Computed values

| compound | space group | case | functional | remark | result |
|---|---|---|---|---|---|
| ilmenite-type zinc metasilicate(11$\bar{2}$0) surface | - | d$_{slab}$ = 7.1 Å | DFT-LDA | doubtful: it includes the strain energy of another functional's geometry | surface formation energy 1.50 J m-2 |
| scandium aluminate(010) surface | P2$_{1}$/m, #11 | d$_{slab}$ = 9.7 Å | r²SCAN | - | calculated E$_{g}$ 4.20 eV |
| Cr2GaC MAX phase | P63/mmc | Re substituting for Cr, 1 in 16 | PBEsol+DMFT | - | largest screened d-shell local moment in the paramagnetic phase 0.602 Bohr magnetons; maximum instantaneous local moment of a d shell 2.044 Bohr magnetons |
| La2Ni2Au | Cmmm | (100) surface, 7.8 Å film | r²SCAN | - | surface formation energy 1.20 J m-2 |
| HfPd$_{2}$P$_{2}$(11$\bar{2}$0) surface | P$\bar{3}$m1, #164 | d$_{slab}$ = 7.8 Å | r2SCAN-L | - | electron work function 4.71 eV |
| LaLu$_{3}$Te$_{2}$SeS | Pm, #6 | - | DFT-LDA | doubtful: it includes the strain energy of another functional's geometry | ΔH$_{mix}$ relative to La$_{4}$Te$_{2}$SeS (P2/m) and Lu$_{4}$Te$_{2}$SeS (P2/m) 13.85 meV/atom |
| La$_{6}$In$_{2}$N | - | (111)-oriented slab, around 12 Å in thickness, indices relative to the ordered structure's axes | GGA-PBEsol | - | electron work function 3.05 eV |
| TaMn$_{2}$S$_{6}$ | C2/m, #12 | V$_\text{Mn}^{0}$ defect, 27-atom supercell, elemental reference states | PET-OMat-S (machine-learned potential) | doubtful: it includes the strain energy of another functional's geometry | E$_{f}$ 3.62 eV |
| Zr$_{3}$Ta$_{4}$C$_{7}$ | C2/m, #12 | Hf$_\text{Zr}$ defect (site 1 of 2), 1 out of 9 | GGA-PBEsol | - | ΔE$_{sub}$ -0.10 eV |
| LaYAgZn(110) surface | F$\bar{4}$3m, #216 | d$_{slab}$ = 7.7 Å | r²SCAN | - | density of electronic states g(E) within roughly 0.2 eV on either side of the Fermi level 1.009 states/eV per atom |
| Ta5Ru | C2/m | (100) surface, 9.7 Å film | optB86b-vdW | - | calculated E$_{g}$ 0.00 eV |
| CsAcTe$_{2}$(11$\bar{2}$0) surface | R$\bar{3}$m, #166 | d$_{slab}$ = 7.2 Å | r2SCAN+D4+SOC | doubtful: it includes the strain energy of another functional's geometry | surface formation energy 0.54 J m-2 |